Computed values

## Be3HgTe3S (space group R3m)
GGA-PBEsol results
speed of sound (longitudinal, polycrystalline): 4.111 km/s
polycrystalline shear wave velocity: 2.249 km/s
elastic-constant Debye temperature T_D: 263.9 K

## Re3HfS4Te4 (space group R3m, No. 160), Va_{S}× defect (next to 1 Hf and 2 Re), 24-atom cell
optB88-vdW results
density of electronic states g(E) within roughly 0.4 eV on either side of the Fermi level: 0.539 states/eV per atom

## Ba5V5O14 (space group P-3m1)
LDA results
remark: doubtful: it includes the strain energy of another functional's geometry
E_f: -3.2 eV per atom

## MnPtCuAl, (110) film, about 11 Å thick
HISS results
electron work function: 4.6 eV

## GaNi4Ta (space group C2/m, No. 12), (010) slab, 15.5 Å film
r²SCAN results
electron work function: 4.7 eV

## AlYSi2 (space group P-3m1, No. 164)
MACE-MPA-0 (machine-learned potential) results
K_0: 85 GPa

## AlAg (space group P4/mmm, No. 123)
MACE-MPA-0 (machine-learned potential) results
E_f: 0.0 eV per atom

## Zr5Te6 (space group P-3m1, No. 164), I_{Te} defect (site 1 of 3), 1 in 18
HSE results
density of electronic states g(E) within roughly 0.4 eV on either side of the Fermi level: 0.424 states/eV per atom

## MgCa5S6 (space group C2/m, No. 12), Va_{Ca}× defect (site 1 of 3), 36-atom cell, from the pure elements
r²SCAN results
E_form: 7.9 eV

## Zn2CsBO3Cl2 (space group R32, No. 155), N_{O} defect, 1 in 12
r²SCAN results
a-axis length: 4.993 Å
c-axis lattice parameter: 28.76 Å
average distance from the dopant atom to the nearest neighboring atom: 1.453 Å
relative change in volume per atom: -0.699 %

## Pt3CoTi4Si4 (space group Pm, No. 6)
HISS results
density of electronic states g(E) within roughly 0.4 eV on either side of the Fermi level: 0.339 states/eV per atom

## Nb2LuYO8 (space group P2, No. 3), Va_{O}× defect (site 4 of 4), 24-atom cell, from the pure elements
GGA-PBEsol results
E_form: 6.4 eV

## Bi3Te2S (space group P-3m1), Si substituting for Bi (next to 3 Bi), 1 in 18
rVV10 results
remark: doubtful
substitution energy: 1.2 eV

## Pd5Se2 (space group P-1, No. 2), S_{Se} defect, 1 in 8
r²SCAN results
a-axis length: 5.524 Å
b-axis lattice constant: 6.056 Å
c-axis lattice parameter: 7.475 Å
average distance from the dopant site to its 7 nearest neighbors: 2.459 Å
relative change in volume per atom: -0.855 %

## GaV4GeC2 (space group P-6m2, No. 187), (11-20) slab, 5.9 Å film
HSE12 results
density of electronic states g(E) within roughly 0.2 eV on either side of the Fermi level: 0.383 states/eV per atom

## ordered TaMoS0.5Se3.5 (space group Pm, No. 6), Bi_{Se} defect (site 4 of 7), 1 in 14
r²SCAN results
density of electronic states g(E) within roughly 0.4 eV on either side of the Fermi level: 0.474 states/eV per atom

## AlHgZn2Sr2 (space group P-6m2, No. 187)
BLYP results
density of electronic states g(E) within roughly 0.4 eV on either side of the Fermi level: 0.644 states/eV per atom

## Hf3Se4 (space group C2/m, No. 12), (010) slab, 8.9 Å film
PET-OMat-S (machine-learned potential) results
surface energy: 0.7 J m-2

## MoTiC (space group R3m, No. 160), Ta_{Mo} defect (site 2 of 2), 1 in 8
HSE results
substitution energy: -0.4 eV

## PtCuSrGe2 (space group I-4m2, No. 119), (100) slab, 8.6 Å film
HISS results
density of electronic states g(E) within roughly 0.2 eV on either side of the Fermi level: 0.341 states/eV per atom

## ordered Mg0.4Cd0.4Zn0.2Te (space group I-4m2, No. 119)
M05 results
computed widest DOS gap near the Fermi level E_F: 3.175 eV
computed gap between the highest occupied and lowest unoccupied levels: 3.175 eV

## ordered Sc0.25Ga0.5Al0.25N (space group Amm2, No. 38), Va_{Al}× defect, 32-atom cell
r²SCAN results
net μ_spin per cell: 3 μB
largest single-site spin moment (m_max): 0.608 μB

## MoW2Ta (space group P4mm, No. 99), Ta_{W}× defect (8-fold site), 32-atom cell
MS0 results
density of electronic states g(E) within roughly 0.4 eV on either side of the Fermi level: 0.442 states/eV per atom

## RbO8 (space group C2/m, No. 12), (100) slab, 7.0 Å film
HSE results
remark: doubtful: it includes the strain energy of another functional's geometry
surface energy: 0.0 J m-2

## KAs2 (space group C2/m, No. 12)
GGA-PBEsol results
softest optical mode frequency at q = 0 (negative if unstable): 38.37 cm⁻¹

## B19 AuTi martensite, (100) slab, 13.8 Å film
EAM (force field) results
surface energy: 1.0 J m-2

## Pd9SrBa2 (space group C2/m, No. 12), Va_{Ba}× defect, 36-atom cell, from the pure elements
r2SCAN+SOC results
remark: doubtful: it includes the strain energy of another functional's geometry
E_form: 2.9 eV

## SnSi3 (space group Pmmn), (100) surface, 10.1 Å film, hydrogen-capped
HSE results
slab thickness between the outermost non-H nuclei: 8.185 Å
minimum pair distance r_min (H atoms omitted): 2.340 Å

## In2Sc3Mg, slab cut parallel to the (10-10) plane, about 9 Å thick ({211} on the underlying cubic axes), with Pb for the outermost In
GGA-PBEsol results
mean nearest-neighbour (NN) spacing: 2.980 Å
thickness excluding van der Waals radii: 7.152 Å
distance from a substituent to the closest unsubstituted atom of the slab: 2.931 Å

## AuTa8 (space group I4/mmm, No. 139), (110) slab, 20.4 Å film
HSE results
electron work function: 4.9 eV

## W3Mo13 (space group Amm2)
HSE results
density of electronic states g(E) within roughly 0.4 eV on either side of the Fermi level: 0.445 states/eV per atom

## Mg2CaS3 (space group P-3m1, No. 164), Cu_{i}× defect, 24-atom cell
GGA-PBEsol results
remark: doubtful
net μ_spin per cell: 0.437 μB
largest single-site spin moment (m_max): 0.036 μB